{"formula": "α-cristobalite SiO2(101) with 4.9 single silanols per nm²", "case": "reaction O-Hf(C5H5)(NMe2)2* + iPrOH → O-Hf(C5H5)(NMe2)(OiPr)* + HNMe2 (co-reactant's ligand exchange; following O-H* + HfCp(NMe2)3 → O-Hf(C5H5)(NMe2)2* + HNMe2; the grafted Hf is bonded to one O of the surface), 1.63 nm² cell", "xc": "r2SCAN+rVV10", "Bader charge of the reacting Hf atom at the transition state [e]": 2.48, "Bader charge of the reacting N atom at the transition state [e]": -1.24, "Bader charge of the reacting O atom at the transition state [e]": -1.23, "Bader charge of the reacting H atom at the transition state [e]": 0.58}
{"formula": "clean Cu(111)", "case": "reaction HfCp(NMe2)3 → Hf(C5H5)(NMe2)2* + NMe2* (HfCp(NMe2)3 = (cyclopentadienyl)tris(dimethylamido)hafnium) at a full inhibitor layer of diethyl sulfide (bound by Et2S → C4H9S* + ½ H2; 2.7 per nm²), less one molecule per cell,, 1.48 nm² cell", "xc": "r2SCAN+rVV10", "remark": "an unconfirmed saddle; the inhibitors move aside, over an unknown barrier", "Bader charge of the reacting Hf atom at the transition state [e]": 2.22, "Bader charge of the reacting N atom at the transition state [e]": -1.14}
{"formula": "non-crystalline HfO₂ with 6.7 F atoms per square nanometre", "case": "ligand transfer F* + Zn(CH3)2 → CH3* + ZnF(CH3), which hands CH3 to a top Hf atom (originally bonded to 5 F and 1 O), 1.19 nm² cell", "xc": "r2SCAN+rVV10", "remark": "one patch of a glass that a learned potential made; the surface is metastable, as it has a lower form", "Bader charge of the reacting Hf atom at the transition state [e]": 2.74, "Bader charge of the reacting F atom at the transition state [e]": -0.76, "Bader charge of the reacting Zn atom at the transition state [e]": 1.07, "Bader charge of the reacting C atom at the transition state [e]": -0.53}
{"formula": "clean Ru(0001)", "case": "reaction HfCl4 → HfCl3* + Cl* at a full inhibitor layer of (dimethylamino)trimethylsilane (bound by SiMe3(NMe2) → SiC5H14N* + ½ H2; 1.9 per nm²), less one molecule per cell,, 1.57 nm² cell", "xc": "r2SCAN+rVV10", "Bader charge of the reacting Hf atom at the transition state [e]": 2.04, "Bader charge of the reacting Cl atom at the transition state [e]": -0.58}